Computed values

We ran PET-OMat-S (machine-learned potential) on VNi3AlGa in P4mm, tetragonal and found that its formation enthalpy is -0.37 eV/atom. When Sr4PbSeI2 in P2/m, monoclinic is calculated with rSCAN (remark: doubtful: it includes the strain energy of another functional's geometry), the formation enthalpy is -1.59 eV/atom. We ran SCAN on Nb2CSb MAX phase in P63/mmc (remark: doubtful: it includes the strain energy of another functional's geometry) and found that its formation enthalpy is -0.48 eV/atom. When Pt5Cu in Cmmm, orthorhombic is calculated with TPSS (remark: doubtful: it includes the strain energy of another functional's geometry), the formation enthalpy is -0.08 eV/atom. When La6InSn2 in P-62m, hexagonal is calculated with PET-OMat-S (machine-learned potential), the formation enthalpy is -0.53 eV/atom. When CFN in Pmmn, orthorhombic is calculated with r²SCAN+D3(BJ), the formation enthalpy is -0.10 eV/atom. We ran RPA@r²SCAN on Sc2CuGaO5 in P3m1, trigonal and found that its formation enthalpy is -2.50 eV/atom. When Co2PtNi2Al5 in Amm2, orthorhombic is calculated with DFT-r2SCAN (remark: doubtful: it includes the strain energy of another functional's geometry), the formation enthalpy is -0.67 eV/atom. We ran DFT-PBEsol on Fe5Pt3 in I-4m2, tetragonal and found that its formation enthalpy is -0.11 eV/atom. We ran DFT-r2SCAN on GdPdAl in Pnma, orthorhombic and found that its formation enthalpy is -0.87 eV/atom. When ordered GeHf0.5Zr0.5O3 in Pm, monoclinic is calculated with MACE-MPA-0 (machine-learned potential), the formation enthalpy is -2.61 eV/atom. When CuFeNi4 in Pmmm, orthorhombic is calculated with MACE-MPA-0 (machine-learned potential), the formation enthalpy is -0.01 eV/atom. When In7GaTe3Se5 in P3m1 is calculated with r²SCAN+D3(BJ), the formation enthalpy is -0.55 eV/atom. When LuZrFeGe2 in C2/m, monoclinic is calculated with DFT-PBEsol, the formation enthalpy is -0.73 eV/atom. When Ta4TiV3Fe4 in P2/m, monoclinic is calculated with DFT (LDA) (remark: doubtful: it includes the strain energy of another functional's geometry), the formation enthalpy is -0.26 eV/atom. We ran DFT-r2SCAN on ScC3O6H3 in R3m, rhombohedral and found that its formation enthalpy is -1.46 eV/atom. When Zr2Ti2Si3 in C2/m, monoclinic is calculated with DFT-PBEsol, the formation enthalpy is -0.68 eV/atom. When Li2HgSiS3Se in Cc, monoclinic is calculated with DFT-r2SCAN, the formation enthalpy is -0.95 eV/atom. When Pt5PdTe12 in C2/m, monoclinic is calculated with r²SCAN-L (remark: doubtful: it includes the strain energy of another functional's geometry), the formation enthalpy is -0.36 eV/atom. We ran DFT-PBEsol on Y4Sb3Bi in P2/c, monoclinic and found that its formation enthalpy is -1.14 eV/atom. When Co10CuPd in Cm is calculated with PET-OMat-S (machine-learned potential), the formation enthalpy is 0.05 eV/atom. We ran r²SCAN+rVV10 on Ag2Cu2Zn in R-3m and found that its formation enthalpy is 0.06 eV/atom. We ran r²SCAN+rVV10 on In3AuAl3Ge2 in P-62m, hexagonal (remark: doubtful: it includes the strain energy of another functional's geometry) and found that its formation enthalpy is -0.01 eV/atom. We ran optPBE-vdW on TaZr4W5 in P4/mmm, tetragonal and found that its formation enthalpy is 0.16 eV/atom. When ordered CdSe0.5Te0.5 in Pmmn, orthorhombic is calculated with OFR2, the formation enthalpy is -0.45 eV/atom. When Ni2PdCuIn8 in P422, tetragonal is calculated with optPBE-vdW, the formation enthalpy is -0.13 eV/atom. We ran DFT-HSE06 on Sr2HfPtO6 in Fm-3m, cubic and found that its formation enthalpy is -2.58 eV/atom. When Re2SnS6 in P3m1, trigonal is calculated with r²SCAN+D3(BJ), the formation enthalpy is -0.31 eV/atom. When TiMo2TaO8 in P-6m2 is calculated with r²SCAN+rVV10, the formation enthalpy is -2.35 eV/atom. When TaCu2Al5 in I4/mmm, tetragonal is calculated with SCAN+rVV10 (remark: doubtful: it includes the strain energy of another functional's geometry), the formation enthalpy is -0.24 eV/atom. We ran DFT-PBEsol on W2CoAl3 in R-3m and found that its formation enthalpy is -0.24 eV/atom. We ran OFR2 on YCo2NiGa4 in R-3m, rhombohedral (remark: doubtful: it includes the strain energy of another functional's geometry) and found that its formation enthalpy is -0.41 eV/atom.